Co$_2$YP$_2$ (P4/nmm) | r2SCAN | mean interband ε″ (800–2500 nm): 23
ZnNi$_4$Sc$_5$ (P4/mmm) | r2SCAN | mean interband ε″ (800–2500 nm): 15
Ir$_6$LaGe$_4$ (P-6m2) | r2SCAN | mean interband ε″ (800–2500 nm): 28
Sn$_2$ZnMg$_2$Y (Pmc2$_1$) | r2SCAN | mean interband ε″ (800–2500 nm): 31
Cu4Ag2Au5 (C2/m) | r2SCAN | mean interband ε″ (800–2500 nm): 17
RhCo$_2$Ti$_3$ (P4/mmm) | r2SCAN | mean interband ε″ (800–2500 nm): 29
Zn$_2$BaGeSi (I4mm) | r2SCAN | mean interband ε″ (800–2500 nm): 14
Zr2Au3 (P4/nmm) | r2SCAN | mean interband ε″ (800–2500 nm): 26
Ga$_{17}$In$_2$ (R-3m) | r2SCAN | mean interband ε″ (800–2500 nm): 127
Sn$_4$GaAg$_3$Ca$_2$ (P-4m2) | r2SCAN | mean interband ε″ (800–2500 nm): 22
Ga$_4$NiSc$_5$ (P4/mmm) | r2SCAN | mean interband ε″ (800–2500 nm): 33
AlY$_6$Te$_3$Se$_2$ (C2/m) | r²SCAN+rVV10 | mean interband ε″ (800–2500 nm): 16
Ga$_8$ZnPt$_6$ (R-3) | r2SCAN | mean interband ε″ (800–2500 nm): 18
PtSr$_2$Ge$_3$ (Pmm2) | r2SCAN | mean interband ε″ (800–2500 nm): 18
Cu$_5$PtPd$_4$ (P4/mmm) | r2SCAN | mean interband ε″ (800–2500 nm): 25
FeCr$_5$ (Cmmm) | r2SCAN | mean interband ε″ (800–2500 nm): 19
Ag$_2$YSi$_2$ (I4/mmm) | r2SCAN | mean interband ε″ (800–2500 nm): 27
CaRh4B4 (P42/n) | r2SCAN | mean interband ε″ (800–2500 nm): 17
PtRhZr (P6$_3$/mmc) | r2SCAN | mean interband ε″ (800–2500 nm): 28
IrCuAu (P4/nmm) | r2SCAN | mean interband ε″ (800–2500 nm): 63
TaTcSi (P-62m) | r2SCAN | mean interband ε″ (800–2500 nm): 30
Pd$_4$BaB (P6/mmm) | r2SCAN | mean interband ε″ (800–2500 nm): 29
Co$_3$Fe$_4$ (R-3m) | r2SCAN | mean interband ε″ (800–2500 nm): 19
WTa$_2$Te$_6$ (C2/m) | r²SCAN+rVV10 | mean interband ε″ (800–2500 nm): 13
Bi$_3$NiTe (P2$_1$/m) | r²SCAN+rVV10 | mean interband ε″ (800–2500 nm): 33
AlVZr (P4mm) | r2SCAN | mean interband ε″ (800–2500 nm): 42
C15 Laves phase Mg$_2$Ce | r2SCAN | mean interband ε″ (800–2500 nm): 48
In$_3$Rh$_4$Sc (I4/mmm) | r2SCAN | mean interband ε″ (800–2500 nm): 23
ordered LaIn$_{0.5}$Ga$_{1.5}$ (Fmmm) | r2SCAN | mean interband ε″ (800–2500 nm): 17
Ga$_3$RuMg$_2$ (P6$_3$/mmc) | r2SCAN | mean interband ε″ (800–2500 nm): 28
ZnCo$_2$Ta$_2$ (P4/mbm) | r2SCAN | mean interband ε″ (800–2500 nm): 37
AlGaCr (P4$_2$/mmc) | r2SCAN | mean interband ε″ (800–2500 nm): 8.0